DFT results

We ran r2SCAN on cubic AsPtSb (P2₁3) and found that its magnetic moment is 0.00 μB/atom.

We ran r2SCAN on rhombohedral CFY₂ (R3̄m) and found that its magnetic moment is 0.00 μB/atom.

We ran PBE0 on wurtzite FLi and found that its magnetic moment is 0.00 μB/atom.

We ran r2SCAN on Heusler Cu₂MnSn and found that its magnetic moment is 1.03 μB/atom. Measurements on it find a saturation moment per atom of 1.02 μB.